Computed values

S on N's site with added H near the interface of Al2O3 on GaN(0001), 4.1 Å deep in GaN, interface 1, Ga-face (0001) GaN/Al2O3
functional: HSE
remark: one site in one model; a metastable level; this method missed its lab check
Fermi level position above the GaN VBM where the stable charge state changes between +1 and 0: 1.58 eV

an N vacancy with added H near the interface of HfO2 on GaN(0001), 1.5 Å into the GaN from interface 1, the Ga face, (0001), of GaN against HfO2
functional: HISS
remark: one site in one model; includes a wider rearrangement of the stack; its depth differs with its charge; the same calculation in HSE06 missed its lab check
Fermi level position above the GaN VBM where the stable charge state changes between 0 and -2: 3.87 eV

C_N substitutional defect near the Si3N4/GaN interface, polar-face model, 1.4 Å deep in GaN, interface 1, Ga-face (0001) GaN/Si3N4
functional: r²SCAN
remark: one site in one model; the same calculation in HSE06 missed its lab check
Fermi level position above the GaN VBM where the stable charge state changes between 0 and -1: 0.63 eV

nitrogen vacancy (V_N) in the vicinity of the SiO2/GaN(1-100) interface, 0.5 Å deep in GaN, measured from interface 1
functional: HISS
remark: one site in one model; a metastable level in HSE06; includes a wider rearrangement of the stack; the same calculation in HSE06 missed its lab check
Fermi level position above the GaN VBM where the stable charge state changes between +2 and +1: 1.69 eV

nitrogen vacancy (V_N) in the vicinity of the Al2SiO5/GaN(0001) interface, GaN (0001) Ga-face against Al2SiO5, interface 1, 1.5 Å into GaN, site bonded to 4 Ga
functional: TASK
remark: one site in one model; one charge is only metastable; a charge may be bound only by the small cell; the same calculation in HSE06 missed its lab check
Fermi level position above the GaN VBM where the stable charge state changes between -1 and -2: 4.16 eV
Fermi level position above the GaN VBM where the stable charge state changes between -2 and -3: 3.96 eV